Relaxed structures from a DFT study of Zn on Sn's site beside a vacancy of S in free-standing monolayer 1T-SnS2

They can include metastable forms and reference structures, such as a clean host or a free molecule. Learned potentials proposed many of the starting structures, and made any amorphous part.

A slab (S71Sn35Zn, charge -1, net moment 1 μB), relaxed in r2SCAN+rVV10:
107
Lattice="21.931 0 0 -10.9655 18.9928 0 0 0 19" pbc="T T F"
S 3.811 4.321 7.882
S 1.729 1.084 8.041
S 5.474 1.056 8.043
S 0.016 4.271 7.966
S 10.94 16.737 7.976
S -7.32 16.879 8.021
S 12.798 1.05 8.13
S 20.145 0.992 8.149
S 9.139 1.056 8.097
S 7.357 4.228 8.067
S 10.989 4.217 8.121
S -1.853 7.399 8.086
S 1.831 7.407 8.053
S 5.513 7.42 8.066
S 9.16 7.388 8.107
S 12.809 7.375 8.132
S 16.459 7.365 8.138
S 7.314 10.548 8.111
S 10.971 10.538 8.116
S 14.626 10.534 8.115
S -3.662 10.553 8.104
S -0.013 10.56 8.087
S 3.658 10.556 8.097
S -5.489 13.713 8.083
S -1.836 13.718 8.094
S 1.817 13.716 8.1
S 5.47 13.706 8.107
S 9.117 13.686 8.107
S 12.799 13.682 8.089
S -3.661 16.88 8.071
S -0.007 16.881 8.103
S 3.64 16.878 8.113
S 7.281 16.873 8.093
S 16.458 1.047 8.157
S 14.646 4.207 8.155
S 18.297 4.198 8.163
Sn 1.985 3.256 9.127
Zn 10.909 18.723 9.271
Sn 3.545 0.005 9.479
Sn 5.512 3.155 9.487
Sn -0.013 6.319 9.507
Sn 7.324 6.335 9.543
Sn 3.672 6.362 9.487
Sn 1.822 9.503 9.542
Sn -5.524 15.849 9.524
Sn 9.153 15.858 9.547
Sn 12.74 15.871 9.508
Sn -3.689 18.988 9.531
Sn 16.465 3.128 9.64
Sn 20.101 3.099 9.568
Sn 9.148 3.159 9.564
Sn 12.805 3.153 9.6
Sn -3.639 6.317 9.609
Sn 10.978 6.327 9.587
Sn 14.636 6.318 9.609
Sn -5.484 9.496 9.582
Sn -1.831 9.495 9.56
Sn 5.491 9.507 9.565
Sn 9.145 9.502 9.581
Sn 12.798 9.497 9.587
Sn -3.672 12.672 9.559
Sn -0.009 12.667 9.56
Sn 3.654 12.668 9.567
Sn 7.315 12.669 9.578
Sn 10.962 12.676 9.567
Sn 14.604 12.676 9.561
Sn -1.846 15.832 9.556
Sn 1.826 15.828 9.572
Sn 5.497 15.83 9.573
Sn -0.005 18.987 9.573
Sn 3.676 18.98 9.596
Sn 7.386 18.968 9.616
S 3.566 2.185 10.862
S 1.835 5.156 10.863
S -9.239 18.006 10.877
S 7.283 2.115 11.001
S 10.946 2.104 11.047
S 5.466 5.267 10.956
S 9.128 5.27 11.031
S 0.019 8.427 10.998
S 3.649 8.413 11.005
S 7.307 8.426 11.03
S -3.651 8.456 11.045
S -5.492 11.623 11.031
S -1.833 11.61 11.023
S 1.822 11.602 11.021
S 5.473 11.592 11.038
S 9.14 11.592 11.046
S 12.792 11.601 11.04
S -7.338 14.804 10.987
S -3.683 14.79 11.008
S -0.016 14.773 11.026
S 3.645 14.763 11.035
S 7.313 14.756 11.029
S 10.968 14.758 11.021
S -1.858 17.944 11.016
S 1.81 17.93 11.044
S 9.181 17.91 10.993
S -5.532 17.972 10.966
S 14.598 2.098 11.081
S 18.232 2.071 11.118
S 12.789 5.27 11.066
S 16.459 5.271 11.08
S -1.785 5.351 11.054
S 10.965 8.432 11.05
S 14.623 8.44 11.059
S 5.474 17.916 11.051

A slab (S71Sn35Zn, charge -1, net moment 1 μB), relaxed in HSE06:
107
Lattice="21.9573 0 0 -10.9787 19.0156 0 0 0 19" pbc="T T F"
S 3.838 4.346 7.87
S 1.746 1.1 8.027
S 5.49 1.063 8.038
S 0.018 4.285 7.98
S 10.946 16.738 7.99
S -7.329 16.897 8.022
S 9.159 1.061 8.111
S 7.378 4.241 8.079
S -1.858 7.41 8.115
S 1.836 7.425 8.07
S 5.529 7.439 8.084
S 9.18 7.402 8.138
S 14.645 10.543 8.147
S -3.667 10.564 8.13
S -0.012 10.575 8.109
S 3.665 10.573 8.122
S 7.328 10.563 8.142
S -5.495 13.726 8.098
S -1.836 13.734 8.11
S 1.822 13.735 8.126
S 5.478 13.722 8.139
S 9.127 13.698 8.139
S 12.814 13.693 8.111
S -3.661 16.9 8.076
S -0.003 16.903 8.123
S 3.646 16.9 8.146
S 7.283 16.888 8.126
S 20.142 0.998 8.17
S 12.816 1.055 8.163
S 16.471 1.05 8.198
S 11.011 4.227 8.154
S 14.665 4.214 8.202
S 18.307 4.21 8.206
S 12.831 7.384 8.175
S 16.48 7.374 8.183
S 10.988 10.55 8.152
Sn 2.007 3.279 9.082
Zn 10.915 18.748 9.261
Sn 3.553 0.012 9.454
Sn 5.527 3.161 9.471
Sn -0.01 6.326 9.509
Sn 7.338 6.346 9.549
Sn 3.683 6.379 9.482
Sn 1.827 9.518 9.548
Sn -5.53 15.871 9.512
Sn 12.758 15.89 9.506
Sn -3.691 19.013 9.517
Sn 20.112 3.104 9.589
Sn 9.163 3.165 9.568
Sn 12.82 3.158 9.624
Sn -3.641 6.33 9.639
Sn 10.995 6.337 9.61
Sn 14.656 6.327 9.643
Sn -5.488 9.511 9.602
Sn -1.831 9.509 9.571
Sn 5.502 9.521 9.575
Sn 9.16 9.515 9.6
Sn 12.817 9.51 9.611
Sn -3.675 12.69 9.561
Sn -0.008 12.684 9.565
Sn 3.659 12.684 9.58
Sn 7.325 12.683 9.597
Sn 10.978 12.692 9.583
Sn 14.624 12.692 9.568
Sn 1.827 15.847 9.583
Sn 5.501 15.847 9.593
Sn -1.848 15.852 9.553
Sn 9.161 15.873 9.561
Sn -0.005 19.01 9.58
Sn 3.678 19.002 9.619
Sn 7.388 18.987 9.636
Sn 16.481 3.131 9.673
S 3.575 2.198 10.816
S 1.851 5.158 10.831
S 5.474 5.271 10.933
S -9.233 18.028 10.851
S -5.539 18 10.932
S 7.29 2.118 10.977
S 10.954 2.105 11.043
S 9.138 5.275 11.026
S 0.027 8.439 10.987
S 3.657 8.424 10.994
S 7.317 8.435 11.026
S -3.652 8.477 11.049
S -5.495 11.644 11.025
S -1.834 11.628 11.014
S 1.824 11.616 11.015
S 5.48 11.605 11.037
S 9.154 11.607 11.05
S 12.813 11.621 11.041
S -7.341 14.828 10.969
S -3.688 14.814 10.988
S -0.02 14.792 11.016
S 3.646 14.779 11.035
S 7.32 14.769 11.033
S 10.988 14.779 11.016
S 9.182 17.92 10.996
S -1.864 17.967 10.997
S 1.806 17.95 11.043
S 14.608 2.098 11.093
S 18.244 2.064 11.13
S 12.803 5.277 11.077
S 16.48 5.28 11.097
S -1.777 5.375 11.058
S 10.98 8.444 11.058
S 14.645 8.456 11.07
S 5.475 17.932 11.058

A slab (S71Sn35Zn, charge -2), relaxed in r2SCAN+rVV10:
107
Lattice="21.931 0 0 -10.9655 18.9928 0 0 0 19" pbc="T T F"
S 3.802 4.33 7.81
S 1.724 1.109 7.891
S 5.472 1.066 7.938
S 0.028 4.35 7.869
S 10.92 16.705 7.864
S -7.332 16.88 7.909
S 9.14 1.061 8.019
S 7.361 4.231 7.991
S 1.821 7.428 7.999
S 5.511 7.422 7.998
S 9.169 7.379 8.042
S 7.313 10.539 8.042
S 10.978 10.522 8.046
S -3.663 10.555 8.045
S -0.027 10.575 8.019
S 3.657 10.564 8.026
S -5.495 13.715 7.997
S -1.845 13.728 8.015
S 1.811 13.725 8.023
S 5.463 13.7 8.034
S 9.11 13.673 8.03
S 12.798 13.665 7.997
S -3.668 16.888 7.979
S -0.014 16.891 8.027
S 3.632 16.886 8.049
S 7.263 16.861 8.031
S 20.105 0.968 8.097
S 12.805 1.052 8.077
S 16.461 1.055 8.136
S 11.011 4.213 8.067
S 16.495 7.325 8.14
S -1.867 7.406 8.062
S 12.835 7.356 8.092
S 14.637 10.514 8.054
S 14.703 4.195 8.156
S 18.455 4.118 8.334
Sn 1.914 3.28 9.025
Zn 10.883 18.736 9.092
Sn 3.511 0.028 9.345
Sn 7.259 0.005 9.438
Sn 5.482 3.163 9.395
Sn 3.652 6.366 9.418
Sn -5.54 15.861 9.423
Sn 12.722 15.877 9.398
Sn 10.96 0 9.504
Sn 9.147 3.16 9.491
Sn -0.032 6.307 9.477
Sn 7.319 6.331 9.471
Sn 10.991 6.319 9.53
Sn -5.471 9.485 9.535
Sn -1.831 9.491 9.516
Sn 1.817 9.51 9.471
Sn 5.485 9.502 9.497
Sn 9.148 9.494 9.512
Sn 12.809 9.484 9.527
Sn -3.679 12.675 9.482
Sn -0.015 12.671 9.482
Sn 3.649 12.67 9.493
Sn 7.311 12.662 9.505
Sn 10.961 12.67 9.483
Sn 14.601 12.675 9.478
Sn -1.856 15.84 9.472
Sn 1.823 15.834 9.497
Sn 5.493 15.827 9.508
Sn 9.138 15.857 9.468
Sn 12.832 3.148 9.558
Sn 14.669 6.299 9.598
Sn 3.69 18.984 9.554
Sn 7.401 18.97 9.576
Sn 16.546 3.111 9.674
Sn -3.591 6.278 9.655
Sn -1.594 2.947 9.858
S 3.528 2.184 10.747
S -9.288 18.036 10.729
S 1.855 5.169 10.808
S 7.261 2.117 10.91
S 5.465 5.266 10.879
S 3.66 8.422 10.939
S 0.044 8.468 10.942
S 1.823 11.621 10.947
S -7.356 14.824 10.886
S -3.7 14.807 10.918
S -0.027 14.782 10.945
S 10.972 14.752 10.928
S 9.17 17.859 10.944
S -5.565 17.985 10.856
S -1.878 17.951 10.931
S 10.931 2.102 10.981
S 9.125 5.267 10.961
S 12.783 5.267 11.027
S 7.311 8.422 10.959
S 10.965 8.429 10.988
S 14.62 8.448 11.018
S -3.663 8.505 11.017
S -5.506 11.649 10.959
S -1.838 11.634 10.954
S 5.472 11.588 10.966
S 9.144 11.585 10.97
S 12.791 11.604 10.962
S 7.31 14.731 10.959
S 3.636 14.756 10.962
S 1.796 17.925 10.979
S 5.463 17.88 10.998
S 14.584 2.084 11.054
S 16.457 5.271 11.11
S -1.748 5.529 11.145
S 18.172 1.961 11.19

A slab (S71Sn35Zn, charge -2), relaxed in r2SCAN+rVV10:
107
Lattice="21.931 0 0 -10.9655 18.9928 0 0 0 19" pbc="T T F"
S 3.812 4.335 7.798
S 1.738 1.111 7.867
S 5.482 1.066 7.923
S 0.027 4.348 7.874
S 10.921 16.7 7.858
S -7.328 16.874 7.894
S 9.149 1.061 8.014
S 7.37 4.232 7.987
S 1.824 7.427 7.999
S 5.518 7.422 7.997
S 9.177 7.378 8.048
S -3.66 10.55 8.046
S 7.32 10.538 8.045
S -0.024 10.571 8.017
S 3.662 10.562 8.025
S -5.491 13.709 7.989
S -1.84 13.724 8.008
S 1.816 13.723 8.021
S 5.467 13.699 8.036
S 9.113 13.67 8.031
S 12.801 13.66 7.993
S -3.662 16.886 7.966
S -0.007 16.89 8.023
S 7.264 16.86 8.034
S 20.105 0.972 8.105
S 12.813 1.053 8.084
S 16.465 1.055 8.148
S 11.02 4.212 8.074
S -1.865 7.402 8.069
S 12.841 7.353 8.104
S 10.984 10.518 8.052
S 14.641 10.509 8.058
S 3.637 16.886 8.053
S 14.708 4.194 8.171
S 16.499 7.321 8.153
S 18.456 4.117 8.348
Sn 1.926 3.281 9.006
Zn 10.895 18.738 9.073
Sn 3.519 0.026 9.325
Sn 7.265 0.004 9.425
Sn 5.488 3.163 9.382
Sn 3.657 6.365 9.414
Sn -5.535 15.858 9.409
Sn 12.727 15.875 9.389
Sn 9.152 3.158 9.489
Sn -0.027 6.305 9.481
Sn 7.325 6.33 9.471
Sn 10.996 6.318 9.54
Sn -5.466 9.483 9.542
Sn -1.827 9.488 9.518
Sn 1.821 9.508 9.471
Sn 5.49 9.501 9.498
Sn 9.153 9.492 9.517
Sn 12.813 9.482 9.535
Sn -3.674 12.673 9.477
Sn -0.011 12.669 9.477
Sn 3.653 12.668 9.493
Sn 7.315 12.661 9.509
Sn 10.965 12.668 9.485
Sn 14.606 12.673 9.475
Sn -1.851 15.838 9.463
Sn 1.827 15.832 9.496
Sn 5.496 15.824 9.511
Sn 9.142 15.856 9.468
Sn -0.001 18.991 9.503
Sn 12.837 3.146 9.569
Sn 14.673 6.297 9.614
Sn 3.694 18.981 9.563
Sn 7.406 18.966 9.585
Sn 16.548 3.109 9.69
Sn -3.587 6.277 9.669
Sn -1.594 2.945 9.871
S 3.531 2.182 10.729
S -9.282 18.038 10.712
S 1.863 5.162 10.802
S -5.561 17.983 10.839
S 7.262 2.114 10.901
S 5.469 5.262 10.873
S 3.664 8.419 10.938
S 0.05 8.467 10.944
S 1.826 11.619 10.945
S -7.35 14.825 10.877
S -3.697 14.807 10.908
S -0.026 14.78 10.94
S 10.978 14.752 10.925
S -1.877 17.948 10.923
S 10.932 2.098 10.985
S 9.127 5.263 10.964
S 12.786 5.264 11.04
S 7.314 8.42 10.961
S 10.969 8.429 10.996
S 14.625 8.45 11.029
S -3.658 8.507 11.025
S -1.834 11.634 10.951
S 5.475 11.586 10.968
S 9.149 11.585 10.974
S 12.797 11.605 10.964
S -5.5 11.651 10.958
S 7.314 14.728 10.961
S 3.638 14.753 10.963
S 9.172 17.849 10.951
S 1.796 17.921 10.982
S 5.467 17.875 11.006
S 14.586 2.08 11.066
S 16.461 5.27 11.126
S 18.174 1.955 11.202
S -1.74 5.531 11.155

A slab (S71Sn35Zn, charge -2, net moment 2 μB), relaxed in r2SCAN+rVV10:
107
Lattice="21.931 0 0 -10.9655 18.9928 0 0 0 19" pbc="T T F"
S 0.003 4.283 7.946
S 3.799 4.314 7.892
S 1.73 1.066 8.022
S 5.476 1.055 8.04
S 1.834 7.411 8.049
S 10.945 16.737 7.966
S -7.326 16.883 8.015
S 9.14 1.044 8.096
S 20.145 0.993 8.128
S 12.802 1.05 8.13
S 7.344 4.234 8.065
S 11 4.223 8.12
S -1.853 7.389 8.078
S 5.512 7.405 8.064
S 9.162 7.388 8.108
S 12.809 7.363 8.13
S 16.46 7.367 8.134
S 10.963 10.542 8.116
S 14.635 10.539 8.113
S -3.671 10.56 8.101
S 0.001 10.571 8.085
S 3.65 10.565 8.097
S 7.324 10.553 8.112
S -5.489 13.704 8.082
S -1.833 13.72 8.096
S 1.82 13.71 8.103
S 5.474 13.708 8.109
S 9.118 13.678 8.106
S 12.802 13.682 8.087
S -3.649 16.887 8.07
S -0.013 16.888 8.104
S 3.651 16.885 8.112
S 7.28 16.875 8.087
S 16.458 1.042 8.15
S 14.639 4.211 8.151
S 18.303 4.203 8.152
Sn 1.962 3.243 9.141
Zn 10.92 18.73 9.245
Sn 3.545 0.006 9.475
Sn 20.115 3.103 9.546
Sn 5.506 3.153 9.486
Sn -0.011 6.321 9.502
Sn 7.323 6.333 9.545
Sn 3.668 6.359 9.489
Sn 1.824 9.503 9.543
Sn -5.521 15.851 9.523
Sn 9.157 15.861 9.542
Sn 12.744 15.872 9.503
Sn -3.689 18.99 9.531
Sn 16.471 3.131 9.635
Sn 9.148 3.16 9.566
Sn 12.807 3.154 9.6
Sn -3.636 6.319 9.603
Sn 10.979 6.327 9.589
Sn 14.638 6.319 9.608
Sn -5.481 9.497 9.582
Sn -1.829 9.497 9.559
Sn 5.491 9.504 9.568
Sn 9.146 9.5 9.584
Sn 12.8 9.496 9.589
Sn -3.669 12.673 9.561
Sn -0.007 12.668 9.564
Sn 3.657 12.669 9.572
Sn 7.317 12.668 9.581
Sn 10.965 12.675 9.567
Sn 14.607 12.676 9.561
Sn -1.844 15.834 9.56
Sn 1.828 15.829 9.576
Sn 5.499 15.832 9.573
Sn -0.004 18.989 9.577
Sn 3.679 18.981 9.596
Sn 7.391 18.973 9.605
S 3.579 2.173 10.87
S 1.833 5.181 10.873
S -9.241 18.005 10.872
S 7.271 2.109 11.003
S -1.787 5.342 11.045
S 5.463 5.264 10.958
S 9.131 5.282 11.036
S -3.659 8.448 11.046
S 0.03 8.422 11
S 3.639 8.406 11.008
S 7.319 8.421 11.036
S -5.492 11.623 11.033
S -1.831 11.624 11.029
S 1.823 11.603 11.026
S 5.478 11.607 11.045
S 9.143 11.594 11.049
S 12.797 11.613 11.044
S -7.344 14.801 10.988
S -3.673 14.787 11.012
S -0.023 14.769 11.033
S 3.659 14.762 11.04
S 7.315 14.758 11.029
S 10.975 14.761 11.018
S -1.858 17.946 11.02
S 1.816 17.942 11.049
S 5.481 17.92 11.049
S 9.191 17.924 10.98
S -5.532 17.98 10.967
S 10.961 2.099 11.053
S 14.602 2.095 11.08
S 18.253 2.069 11.108
S 12.792 5.27 11.067
S 16.466 5.279 11.078
S 10.96 8.428 11.055
S 14.636 8.437 11.062

A slab (S71Sn35Zn, charge -2), relaxed in HSE06:
107
Lattice="21.9573 0 0 -10.9787 19.0156 0 0 0 19" pbc="T T F"
S 3.842 4.36 7.793
S 1.751 1.126 7.877
S 5.488 1.074 7.938
S 0.034 4.364 7.889
S 10.927 16.702 7.876
S -7.34 16.899 7.913
S 9.156 1.066 8.03
S 7.383 4.243 8.001
S 1.827 7.442 8.015
S 5.528 7.439 8.012
S -0.027 10.588 8.031
S 3.664 10.577 8.04
S -5.501 13.73 8.008
S -1.847 13.745 8.023
S 1.813 13.742 8.035
S 12.814 13.678 8.016
S -3.67 16.91 7.983
S -0.013 16.913 8.038
S 20.098 0.969 8.124
S 12.821 1.057 8.101
S 11.032 4.222 8.092
S -1.871 7.415 8.089
S 9.189 7.392 8.066
S 12.857 7.365 8.124
S 10.996 10.534 8.073
S 14.658 10.524 8.078
S -3.667 10.566 8.064
S 7.329 10.554 8.063
S 5.47 13.715 8.054
S 9.121 13.686 8.056
S 3.635 16.905 8.069
S 7.265 16.871 8.058
S 16.474 1.056 8.171
S 14.722 4.201 8.195
S 16.52 7.333 8.18
S 18.465 4.13 8.381
Sn 1.955 3.312 8.971
Zn 10.898 18.763 9.06
Sn 3.522 0.033 9.327
Sn 7.272 0.007 9.426
Sn 5.502 3.172 9.38
Sn 3.664 6.386 9.414
Sn -5.545 15.882 9.412
Sn 12.74 15.895 9.397
Sn 10.973 0 9.503
Sn 9.163 3.166 9.49
Sn -0.031 6.315 9.485
Sn 7.335 6.343 9.473
Sn 11.009 6.329 9.544
Sn -5.474 9.499 9.547
Sn -1.831 9.503 9.522
Sn 1.821 9.525 9.468
Sn 5.497 9.517 9.5
Sn 9.164 9.507 9.522
Sn 12.828 9.496 9.541
Sn -3.681 12.692 9.479
Sn -0.015 12.687 9.476
Sn 3.653 12.685 9.492
Sn 7.32 12.676 9.515
Sn 10.977 12.685 9.493
Sn 14.621 12.691 9.48
Sn 5.495 15.839 9.516
Sn -1.858 15.859 9.464
Sn 1.823 15.852 9.495
Sn 9.144 15.871 9.483
Sn 12.848 3.152 9.573
Sn 14.69 6.307 9.623
Sn 3.69 19.004 9.566
Sn 7.401 18.981 9.598
Sn 16.558 3.111 9.703
Sn -3.591 6.291 9.688
Sn -1.624 2.947 9.89
S 3.537 2.2 10.702
S -9.283 18.054 10.704
S 1.871 5.169 10.777
S -5.569 18.011 10.825
S 7.271 2.121 10.887
S 5.476 5.273 10.856
S 3.669 8.436 10.924
S 7.323 8.433 10.949
S 0.055 8.488 10.929
S 1.826 11.636 10.929
S -5.509 11.669 10.947
S -1.838 11.653 10.937
S -7.359 14.844 10.867
S -3.704 14.828 10.895
S -0.03 14.8 10.925
S 3.634 14.77 10.95
S 10.99 14.769 10.92
S -1.882 17.972 10.909
S 10.941 2.103 10.971
S 9.137 5.273 10.951
S 12.798 5.272 11.029
S 10.981 8.441 10.986
S -3.666 8.532 11.019
S 14.641 8.463 11.02
S 5.478 11.6 10.955
S 9.158 11.598 10.966
S 12.811 11.621 10.956
S 7.312 14.74 10.956
S 1.791 17.943 10.967
S 5.457 17.889 10.997
S 9.157 17.857 10.959
S 14.589 2.081 11.058
S 16.475 5.279 11.124
S 18.167 1.942 11.207
S -1.738 5.577 11.162

A slab (S71Sn35Zn, charge +2), relaxed in HSE06:
107
Lattice="21.9573 0 0 -10.9787 19.0156 0 0 0 19" pbc="T T F"
S 11.047 16.834 7.634
S 1.981 1.153 7.71
S 3.818 4.358 7.81
S -7.24 16.88 7.831
S 5.562 1.075 7.924
S 7.303 10.476 7.933
S 9.064 13.727 7.913
S 12.856 13.686 7.879
S 9.178 1.06 8.032
S 7.373 4.246 7.983
S 5.507 7.432 8.018
S 9.169 7.392 8.009
S 12.818 7.392 8.05
S 14.671 10.529 8.015
S 10.975 10.55 7.97
S -5.431 13.694 7.981
S -3.605 16.887 7.99
S 12.802 1.069 8.094
S -0.088 4.082 8.132
S 10.99 4.235 8.052
S 14.632 4.223 8.116
S 18.218 4.2 8.103
S -1.825 7.328 8.139
S 1.819 7.394 8.07
S 16.483 7.371 8.1
S -3.619 10.517 8.092
S 0.018 10.546 8.134
S 3.671 10.601 8.134
S -1.78 13.704 8.087
S 0.033 16.887 8.098
S 7.229 16.979 8.123
S 16.493 1.063 8.204
S 1.874 13.734 8.171
S 5.536 13.844 8.238
S 3.681 16.899 8.191
S 20.28 0.904 8.713
Zn -10.582 18.856 8.786
Sn 2.07 3.232 9.055
Sn 9.317 15.92 9.062
Sn -9.092 15.858 9.25
Sn 7.328 12.499 9.297
Sn 11.03 12.68 9.347
Sn -7.308 18.999 9.274
Sn 5.555 3.163 9.384
Sn 9.178 9.488 9.445
Sn -7.291 12.677 9.406
Sn -5.465 15.839 9.385
Sn -3.655 19.004 9.436
Sn 9.153 3.172 9.487
Sn 12.762 3.196 9.548
Sn 19.909 3.202 9.54
Sn 0.024 6.308 9.55
Sn 7.34 6.34 9.458
Sn 10.98 6.349 9.5
Sn 3.696 6.366 9.452
Sn 14.62 6.355 9.543
Sn -5.481 9.51 9.525
Sn 5.484 9.486 9.518
Sn 12.828 9.518 9.466
Sn -3.641 12.667 9.506
Sn -1.827 15.838 9.511
Sn -0.033 19.014 9.53
Sn 14.548 0.04 9.586
Sn 16.368 3.171 9.637
Sn 18.272 6.352 9.586
Sn -1.815 9.493 9.582
Sn 1.833 9.503 9.569
Sn 0.008 12.671 9.591
Sn 3.66 12.688 9.647
Sn 1.811 15.854 9.616
Sn 5.453 15.942 9.732
Sn 7.183 18.979 9.767
S -9.261 18.019 10.571
S 3.574 2.126 10.724
S 10.968 14.83 10.672
S 1.874 5.132 10.812
S 9.136 11.706 10.827
S -7.346 14.823 10.797
S -5.545 17.974 10.813
S 7.285 2.113 10.899
S 5.489 5.255 10.871
S 9.136 5.299 10.934
S 7.344 8.467 10.917
S 10.976 8.497 10.926
S -5.503 11.637 10.933
S 12.8 11.657 10.864
S -3.688 14.8 10.921
S -1.879 17.963 10.948
S 10.934 2.126 10.976
S -1.789 5.177 11.029
S 12.781 5.32 10.987
S 16.459 5.295 11.033
S -3.652 8.436 11.024
S 0.018 8.395 11.019
S 3.678 8.418 10.979
S 14.631 8.474 10.966
S -1.835 11.61 11.013
S 5.592 11.643 10.965
S -0.022 14.789 11.027
S 1.759 17.983 11.034
S 18.239 2.128 11.138
S 14.542 2.154 11.054
S 1.838 11.593 11.056
S 3.659 14.794 11.113
S 8.58 17.106 11.201
S 5.291 18.082 11.156
S 7.369 15.426 11.366

A slab (S71Sn35Zn, charge +1, net moment 1 μB), relaxed in HSE06:
107
Lattice="21.9573 0 0 -10.9787 19.0156 0 0 0 19" pbc="T T F"
S 19.985 1.121 7.729
S 18.177 4.335 7.787
S 12.823 13.665 7.834
S 7.266 16.868 7.791
S 12.785 1.064 7.926
S 16.396 1.075 7.858
S 14.601 4.25 7.911
S 12.804 7.414 7.942
S 16.461 7.428 7.949
S 7.307 10.549 7.934
S 10.977 10.566 7.923
S 14.648 10.573 7.949
S 1.801 13.693 7.948
S 5.45 13.692 7.889
S 9.149 13.733 7.876
S 3.614 16.882 7.883
S 11.043 16.955 7.863
S 9.168 1.067 7.985
S 7.333 4.246 8.024
S 10.977 4.243 7.96
S -1.783 7.334 8.016
S 5.465 7.362 8.016
S 9.152 7.407 7.962
S -3.648 10.546 7.989
S 0.003 10.509 8.007
S 3.626 10.503 7.984
S -5.486 13.748 7.976
S -1.836 13.716 7.98
S -3.665 16.92 8
S -0.022 16.89 7.953
S -7.32 16.981 8.026
S 5.576 1.122 8.064
S 1.825 7.278 8.105
S 3.616 4.129 8.183
S 0.166 3.956 8.289
Zn 10.488 18.886 9.002
Sn 19.898 3.205 9.084
Sn 12.788 15.745 9.159
Sn 7.257 18.98 9.237
Sn 16.404 3.165 9.329
Sn 7.302 12.686 9.342
Sn 10.958 12.685 9.347
Sn 5.467 15.831 9.302
Sn 9.123 15.875 9.277
Sn 3.628 18.998 9.338
Sn 9.204 3.182 9.447
Sn 12.808 3.174 9.394
Sn 10.991 6.359 9.414
Sn 14.625 6.356 9.387
Sn 18.266 6.371 9.401
Sn -5.499 9.522 9.422
Sn 5.493 9.515 9.422
Sn 9.155 9.532 9.392
Sn 12.806 9.525 9.391
Sn -7.313 12.677 9.395
Sn -3.655 12.673 9.433
Sn -0.004 12.66 9.433
Sn 3.645 12.66 9.39
Sn -1.827 15.837 9.427
Sn 1.819 15.828 9.377
Sn -5.484 15.854 9.439
Sn 0.014 19.009 9.407
Sn 7.38 0.012 9.468
Sn 7.36 6.374 9.451
Sn -1.827 9.49 9.454
Sn 1.821 9.481 9.485
Sn 3.785 0.07 9.629
Sn 5.621 3.197 9.558
Sn -0.013 6.28 9.558
Sn 3.706 6.351 9.555
Sn 2.087 3.207 9.915
S 0.671 1.172 10.564
S 18.341 2.116 10.705
S 11.006 14.868 10.733
S 5.464 17.96 10.744
S 9.045 17.956 10.672
S 14.656 2.104 10.816
S -1.896 5.153 10.812
S 12.826 5.293 10.848
S 16.462 5.257 10.809
S 10.988 8.484 10.85
S 5.492 11.634 10.836
S 9.149 11.667 10.815
S 12.793 11.661 10.82
S 3.665 14.79 10.806
S 7.31 14.798 10.751
S -7.407 14.857 10.804
S 1.838 17.948 10.83
S 11.033 2.114 10.873
S 9.193 5.308 10.889
S -3.671 8.438 10.883
S -0.018 8.424 10.944
S 3.672 8.469 10.94
S 7.344 8.499 10.872
S 14.631 8.462 10.854
S -5.506 11.638 10.874
S -1.833 11.608 10.89
S 1.83 11.616 10.885
S -3.667 14.784 10.884
S 0.006 14.781 10.864
S -1.795 17.947 10.89
S 7.452 2.119 10.954
S 5.571 5.35 10.961
S -5.423 17.939 10.958
S 1.827 5.318 11.137
S 3.978 2.25 11.216
S -9.173 18.644 11.271
